First-principles data

FeCoPtPd (Pmmm) was studied in EAM (force field), where its shear modulus (Hill average) equals 59.82 GPa, its Young's modulus (Hill average) equals 163.8 GPa, its Poisson's ratio (Hill average) equals 0.369, its longitudinal speed of sound in a polycrystal equals 4.656 km/s, its transverse speed of sound in a polycrystal equals 2.118 km/s and its elastic Debye temperature equals 302.6 K.
tetragonal Al3Ni4MgCa2 (P-4m2) (+0.8% uniaxial strain along [001]) was studied in PET-OMAD-S (machine-learned potential), where its energy relative to the unstrained cell equals 0.136 meV/atom and its uniaxial stress, positive in tension equals 0.321 GPa.
Within PBEsol, tetragonal In2La4O (I4/mmm) is found to have a density of states within about 0.2 eV of the Fermi level of 0.871 states/eV per atom, a shear modulus (Hill average) of 17.59 GPa, a Young's modulus (Hill average) of 47.84 GPa, an elastic constant C11 of 108.9 GPa, an elastic constant C12 of 38.44 GPa and an elastic constant C13 of 40.66 GPa.
Within PET-MAD-S 1.6 (machine-learned potential), orthorhombic ZnIr3La4 (Pmm2) (+4.5% uniaxial strain along [100]) is found to have an energy relative to the unstrained cell of 6.742 meV/atom and a uniaxial stress, positive in tension of 1.781 GPa.
CrMoO6 (P4/mmm) (at 5 GPa) was studied in LDA, where its density of states within about 0.2 eV of the Fermi level equals 0.473 states/eV per atom.
Within evGW@r2SCAN, orthorhombic Ca2CdPBi (Cmc21) (-2.25% uniaxial strain along [100]) is found to have a computed smallest direct gap of 0.988 eV.
Within PBEsol, MgZn5Se2Te4 (P3m1) is found to have a volume of 26.8 Å³ per atom.
orthorhombic CuSn3O4 (Amm2) was studied in rVV10, where its computed band gap equals 0.00 eV.